DFT results

r2SCAN run on diamond-cubic germanium [No. 227], nearest-neighbor C(Ge)–O(i) pair, at the measured lattice, charge 0, Cs symmetry, local vibrational mode: the 2nd highest of 5 finished: KE(defect C)/KE(mode) = 0.92, fractional contribution to the mode kinetic energy from a Ge neighbour 2.05 Å away from the C of the defect = 0.03, fractional contribution to the mode kinetic energy from a Ge neighbour 1.76 Å away from the O of the defect = 0.02, KE(defect O)/KE(mode) = 0.02, vibration angle of the defect's C atom from a ⟨110⟩ direction = 7 deg
r2SCAN run on 4H-carborundum [No. 186], nearest-neighbor P(Si)–V(Si) pair, 4H polytype, charge -3, Cs symmetry, local vibrational mode: the highest of 3 found about its light atoms, mainly a stretch of C-P (remark: the defect has a further local mode, which wasn't calculated) finished: fractional contribution to the mode kinetic energy from a C neighbour 1.69 Å away from the P of the defect = 0.66, KE(defect P)/KE(mode) = 0.11